[DFT (PBE)] As2In5PSb2 (R3m), (0001) biaxial strain, ε∥ = +3%, ε⊥ = 0: strain energy per atom = 17.36 meV atom⁻¹, mean in-plane stress σ∥ (positive = tensile) = 2.733 GPa
[DFT (PBE)] In3O6Sc (R3), under +3% shear between [1-100] and [11-20]: strain energy per atom = 2.359 meV atom⁻¹, shearing stress = 1.955 GPa
[PET-OMat-S (machine-learned potential)] Co3Fe2Ni3 (P-4m2), biaxial ε∥ = -1%, (001) plane: strain energy per atom = 1.318 meV atom⁻¹, mean in-plane stress σ∥ (positive = tensile) = -1.958 GPa
[DFT (PBE)] GeMgN2 (P3m1), biaxial ε∥ = -0.5%, (0001) plane: strain energy per atom = 0.737 meV atom⁻¹, mean in-plane stress σ∥ (positive = tensile) = -1.544 GPa
[DFT (PBEsol)] ordered Ga0.5Al1.5O3 (R3), under uniaxial strain of +2% in the [11-20] direction: strain energy per atom = 3.831 meV atom⁻¹, σ_uniaxial (tensile > 0) = 7.197 GPa
[MACE-MPA-0 (machine-learned potential)] ReO3 (P6322), +1.5% biaxial strain in the (0001) plane: strain energy per atom = 4.272 meV atom⁻¹, mean in-plane stress σ∥ (positive = tensile) = 3.817 GPa
[GFN1-xTB (tight binding)] ordered Ga0.5Al0.5P (R3m), under +3.6% shear between [0001] and [1-100]: strain energy per atom = 2.779 meV atom⁻¹, shearing stress = 1.065 GPa
[PBE+D3(BJ)] ordered WSe1.25Te0.75 (P3m1), biaxial ε∥ = +1.5%, (0001) plane: strain energy per atom = 5.731 meV atom⁻¹, mean in-plane stress σ∥ (positive = tensile) = 2.802 GPa
[DFT (PBEsol)] BFeNi (Ima2), uniaxially strained by +2.4% along [010], zero transverse strain (remark: doubtful): strain energy per atom = 6.123 meV atom⁻¹
[DFT (LDA)] Ba2O6TiZr (P4/mmm), uniaxially strained by +2.4% along [100], zero transverse strain: strain energy per atom = 7.327 meV atom⁻¹, σ_uniaxial (tensile > 0) = 7.493 GPa
[PET-OMat-S (machine-learned potential)] kieserite-type H2MgO5Se (C2/c), uniaxially strained by +3% along [010], zero transverse strain: strain energy per atom = 2.481 meV atom⁻¹, σ_uniaxial (tensile > 0) = 2.316 GPa
[r²SCAN+rVV10] S2Ti (P-3m1), under uniaxial strain of +2.4% in the [1-100] direction: strain energy per atom = 4.883 meV atom⁻¹, σ_uniaxial (tensile > 0) = 3.378 GPa
[DFT (LDA)] BiNaS2 (I4_1/amd), under uniaxial strain of +1.2% in the [100] direction: strain energy per atom = 1.373 meV atom⁻¹, σ_uniaxial (tensile > 0) = 1.724 GPa
[PET-OMat-S (machine-learned potential)] KNi2Se2 (I4/mmm), biaxial ε∥ = +2.4%, (001) plane: strain energy per atom = 2.075 meV atom⁻¹, mean in-plane stress σ∥ (positive = tensile) = 0.725 GPa
[PW91] HgP6Sn3Zn2 (P-4m2), biaxial ε∥ = -1%, (110) plane: strain energy per atom = 1.440 meV atom⁻¹, mean in-plane stress σ∥ (positive = tensile) = -0.952 GPa
[DFT (LDA)] ordered ZrSe0.5Te1.5 (P3m1), (0001) biaxial strain, ε∥ = +1%, ε⊥ = 0: strain energy per atom = 2.308 meV atom⁻¹, mean in-plane stress σ∥ (positive = tensile) = 1.299 GPa